InGaP2 in R-3m / PET-OMat-S (machine-learned potential) / formation energy: -0.2 eV/atom
RbKPdBr2Cl2 in P2/m / MS2 (remark: doubtful: it includes the strain energy of another functional's geometry) / formation energy: -1.4 eV/atom
MgPb2SnS4 in C2/m, No. 12 / DFT-LDA / formation energy: -0.8 eV/atom
MoNi2 in Cmcm, No. 63 / SevenNet-l3i5 (machine-learned potential) / formation energy: -0.1 eV/atom
KBiO2 in C2/c, No. 15 / DFT (PBEsol) / formation energy: -1.4 eV/atom
HfNb3CN2 in Imm2, No. 44 / DFT (PBEsol) / formation energy: -1.1 eV/atom
Zn3GaAlO6 in R3m / MACE-MPA-0 (machine-learned potential) / formation energy: -2.0 eV/atom
Ca4LaYN4 in P2/m, No. 10 / PET-OMat-S (machine-learned potential) / formation energy: -1.1 eV/atom
AgGaSnS4 in I-4 / r²SCAN+SOC / formation energy: -0.6 eV/atom
Cu2As in P4/nmm, No. 129 / HSE06 hybrid DFT (remark: doubtful: it includes the strain energy of another functional's geometry) / formation energy: 0.0 eV/atom
ordered Sc0.5Ga0.5N in P1, No. 1 / DFT-LDA (remark: doubtful: it includes the strain energy of another functional's geometry) / formation energy: -1.3 eV/atom
CsRbTlInO4 in P2/m / DFT (PBEsol) / formation energy: -1.3 eV/atom
Na2Cd2SSe2 in C2/m, No. 12 / r²SCAN+SOC (remark: doubtful: it includes the strain energy of another functional's geometry) / formation energy: -1.0 eV/atom
LaAuZnAs2 in P3m1, No. 156 / DFT-LDA / formation energy: -0.7 eV/atom
Ni5Al3 in Cmmm, No. 65 / r2SCAN meta-GGA / formation energy: -0.6 eV/atom
Rb2LiLuF6 in Fm-3m, No. 225 / r2SCAN meta-GGA / formation energy: -3.6 eV/atom